crystal, symmetry, system, functional, average DOS within approximately ±0.2 eV of the Fermi level [states/eV per atom]
N3Sc2Zr, Immm, -0.5% uniaxial strain along [010], MN15-L, 0.176